tetragonal europium fluorochloride [P4/nmm, No. 129], Mössbauer signal from 151Eu nuclei by r2SCAN -> Eu Mössbauer isomer shift with respect to EuF3 -14.6 mm/s, signed quadrupole coupling constant (QCC) of Eu 1.14 mm/s, europium electric field gradient (V_zz) 0.91 ×10²¹ V/m², Eu-site field-gradient asymmetry parameter 0.00
tetragonal intermetallic FePd2Pt5 [I4/mmm, No. 139] by r2SCAN -> modulus of elasticity in shear 77.2 GPa, E 208 GPa, Poisson's ratio σ 0.35, volumetric mass density 17.3 g/cc, bulk modulus (K) 232 GPa, elastic anisotropy index Aᵁ 0.95
Li3Nd3W2O12 [Ia-3d] by r2SCAN -> shortest Li–O bond length 1.91 Å, shortest W–O bond length 1.93 Å, shortest Nd–O bond length 2.43 Å
monoclinic lithium calcium ruthenium oxide (Li3Ca2RuO6) [C2/m, No. 12] by r2SCAN -> electron effective mass for density of states calculations 15 m₀, effective density of states in the conduction band at 300 K 1.5e+21 cm^-3, energy separation to the next conduction band of the same spin 0.00 eV, effective hole mass 6.9 m₀, effective hole mass for density of states calculations 8.3 m₀, 300 K effective density of valence-band states N_V 6e+20 cm^-3
triclinic nickel oxide (Ni9O10) [P-1, No. 2] by r2SCAN+U -> effective mass of electrons (18° from the normal to the a–c plane) 1.2 m₀, effective mass m_n* for electrons 8° away from the a axis 5.4 m₀
tetragonal intermetallic Ba2CuZn4Ga3 [P-4m2, No. 115] by r2SCAN -> reflectivity (450 nm) 51 %, reflectivity (550 nm) 57 %, reflectivity (633 nm) 60 %, reflectivity (650 nm) 60 %
monoclinic intermetallic AgInGa11 [C2/m, No. 12] by r2SCAN -> Ag 4d orbital occupancy per atom 9.7, mean energy of the filled silver 4d states measured from the Fermi level -5.90 eV, In 5s orbital occupancy per atom 1.4, mean energy of the filled indium 5s states measured from the Fermi level -3.84 eV, In 5p orbital occupancy per atom 1.2, mean energy of the filled indium 5p states measured from the Fermi level -3.67 eV
tetragonal intermetallic Mg4AuZn [I422, No. 97] by r2SCAN -> Zn quadrupolar coupling magnitude 12.1 MHz, position of the highest-frequency peak in the zinc NQR spectrum 3.63 MHz
monoclinic sodium calcium cerium selenide (Na2Ca3CeSe6) [C2/m, No. 12] by r2SCAN+rVV10 -> shortest Ce–Se bond length 2.85 Å, shortest Ca–Se bond length 2.91 Å, shortest Na–Se bond length 2.98 Å
Rh2AuGa2 [P4/mbm] by r2SCAN -> ε_2^inter(0.5 eV) 58, ε_2^inter(0.75 eV) 45, ε_2^inter(1 eV) 25, ε_2^inter(1.25 eV) 22, ε_2^inter(1.5 eV) 20, ε_2^inter(2 eV) 12
monoclinic intermetallic Ir2Zn3Ga [C2/c, No. 15] by r2SCAN -> mean Bader atomic volume of iridium 20.8 Å^3, mean Bader atomic volume of zinc 14.1 Å^3, mean Bader atomic volume of gallium 14.2 Å^3
tetragonal intermetallic La4RhIn3 [P4/mmm, No. 123] by r2SCAN -> bare plasma frequency ω_pl 3.39 eV, Fermi-surface rms average of v_F 4.05 ×10⁵ m/s, resistivity–mean free path product (ρλ) 19.1 ×10⁻¹⁶ Ω m², minimum unscreened plasma frequency 2.36 eV, maximum plasma frequency 3.80 eV, product of bulk resistivity and mean free path (ρ_0λ) along the optimal axis 15.3 ×10⁻¹⁶ Ω m²
trigonal ordered Ba0.75Sr0.25Cu [P3m1, No. 156] by r2SCAN+rVV10 -> mean Bader atomic volume of barium 43.9 Å^3, mean Bader atomic volume of strontium 38.5 Å^3, mean Bader atomic volume of copper 24.8 Å^3
orthorhombic intermetallic ZrFeGa [Imma, No. 74] by r2SCAN -> Ga 4p orbital occupancy per atom 2.6, mean energy of the filled gallium 4p states measured from the Fermi level -3.23 eV
monoclinic thallium silver indium chloride (TlAgInCl6) [C2, No. 5] by r2SCAN+rVV10 shifted to the HSE06 gap -> refractive index extrapolated to infinite wavelength 2.31, high-frequency dielectric constant ε_∞ 5.32, 589 nm refractive index 1.68, long-wavelength Δn 0.608, birefringence Δn at 589 nm 0.407, direct absorption edge (α = 1 μm⁻¹) 1.15 eV
orthorhombic intermetallic MgRh2Al10 [Cmcm, No. 63] by r2SCAN -> volume-specific absorption cross-section σ_abs/V of a small sphere in H₂O (400–700 nm) 8.9 μm²/μm³, volume-specific absorption cross-section σ_abs/V of a small sphere in H₂O (700–1350 nm) 3.1 μm²/μm³
SrPt2Au3 [P6/mmm] by r2SCAN -> Sr-4d N(E_F) per eV per Sr atom 0.17, Pt-5d N(E_F) per eV per Pt atom 0.43, Au-5d N(E_F) per eV per Au atom 0.14
triclinic C13H13N3O2S [P-1, No. 2] by r2SCAN+rVV10 -> N 2p orbital occupancy per atom 3.6, VBM-referenced center of mass of the occupied N 2p partial DOS -3.46 eV, S 3p orbital occupancy per atom 3.9, VBM-referenced center of mass of the occupied S 3p partial DOS -2.46 eV
monoclinic copper tin sulfide (Cu4SnS4) [P2_1/c, No. 14] by r2SCAN -> Cu 3d orbital occupancy per atom 9.7, VBM-referenced center of mass of the occupied Cu 3d partial DOS -2.28 eV, Sn 5s orbital occupancy per atom 1.3, VBM-referenced center of mass of the occupied Sn 5s partial DOS -8.74 eV, Sn 5p orbital occupancy per atom 1.9, S 3p orbital occupancy per atom 4.8
monoclinic dysprosium phosphide (DyP5) [P2_1/m, No. 11] by r2SCAN -> splitting of the top two valence bands 0.19 eV
Mn3Cr(PO4)6 [R3] by r2SCAN+U -> electron effective mass for density of states calculations 6.6 m₀, effective density of states in the conduction band at 300 K 4.3e+20 cm^-3, energy separation to the next conduction band of the same spin 0.00 eV, energy separation to the opposite-spin conduction band minimum 1.10 eV, effective hole mass 9.8 m₀, effective hole mass for density of states calculations 11 m₀
orthorhombic intermetallic Nb5Ni [Cmmm, No. 65] by r2SCAN -> bare plasma frequency ω_pl 3.99 eV, Fermi-surface rms average of v_F 3.57 ×10⁵ m/s, resistivity–mean free path product (ρλ) 12.2 ×10⁻¹⁶ Ω m², minimum unscreened plasma frequency 3.52 eV, maximum plasma frequency 4.70 eV, product of bulk resistivity and mean free path (ρ_0λ) along the optimal axis 9.26 ×10⁻¹⁶ Ω m²
tetragonal strontium ruthenium gallium boride (SrRu2Ga2B) [P4/mmm, No. 123] by r2SCAN -> worst-axis ρ_0λ 18.9 ×10⁻¹⁶ Ω m²
monoclinic intermetallic Mg3ZnGa [C2/m, No. 12] by r2SCAN -> hyperbolic spectral bandwidth Δ(ħω) 0.00 eV, ⟨ε_2^inter⟩ (800–2500 nm) 43